Calculations on NbScCS [R3m] with LAK yield a density of states within about 0.2 eV of the Fermi level of 0.263 states/eV per atom and a mean Fermi velocity of 3.223 10⁵ m/s.

Calculations on fluorite-type In₂Au with DFT (PBEsol) yield a density of states within about 0.2 eV of the Fermi level of 0.349 states/eV per atom, a mean Fermi velocity of 11.30 10⁵ m/s, a shear modulus (Hill average) of 22.23 GPa, a Young's modulus (Hill average) of 60.34 GPa, an elastic constant C11 of 95.24 GPa and an elastic constant C12 of 58.09 GPa.

With DFT (PBE), we obtain for niobium carbide (NbC) [P6̄m2] (keeping the NbN lattice) a density of states within about 0.2 eV of the Fermi level of 0.743 states/eV per atom, a mean Fermi velocity of 3.987 10⁵ m/s, a shear modulus (Hill average) of 123.3 GPa, a Young's modulus (Hill average) of 330.0 GPa, an elastic constant C11 of 563.5 GPa and an elastic constant C12 of 239.3 GPa. Experiment gives unstrained NbC (B1, Fm-3m) a shear modulus of 188 GPa (300 K). Experiment gives unstrained NbC (Fm-3m) a Young's modulus of 580 GPa.

With PBE+D3(BJ), we obtain for WNbS₂Te₂ [P3m1] (under uniaxial strain of +0.8% in the [11̄00] direction) a density of states within about 0.2 eV of the Fermi level of 0.636 states/eV per atom, an energy relative to the unstrained cell of 0.535 meV/atom and a uniaxial stress, positive in tension of 1.152 GPa.

With DFT (PBEsol), we obtain for Pb2ZrNbO6 [P4/mmm] (at 8 GPa) a density of states within about 0.2 eV of the Fermi level of 0.414 states/eV per atom.

Calculations on TaPtAl2 [I4/mmm] with WC yield a density of states within about 0.2 eV of the Fermi level of 0.578 states/eV per atom and a mean Fermi velocity of 3.575 10⁵ m/s.

Calculations on ReVS2Se2 [P3m1] (at 1.5 GPa) with WC yield a density of states within about 0.2 eV of the Fermi level of 0.813 states/eV per atom.

Calculations on SbVAs₂F₂ [P6̄m2] (ε_biax = -1.5% in the (0001) plane) with PBE+D3(BJ) yield a density of states within about 0.2 eV of the Fermi level of 0.335 states/eV per atom, an energy relative to the unstrained cell of 5.357 meV/atom and a mean in-plane stress, positive in tension of -3.276 GPa.